Simulation summary

Q: What does DFT (PBE) give for GeBiSbTe4 (space group I-4m2)?
A: The E_f is -0.03 eV/atom.

Task: estimate the DFT-LDA result for MgZn2O3 (space group Cm) (+1.5% biaxial strain in the (001) plane, other dimensions held) (remark: doubtful).
Answer: strain energy 4.280 meV per atom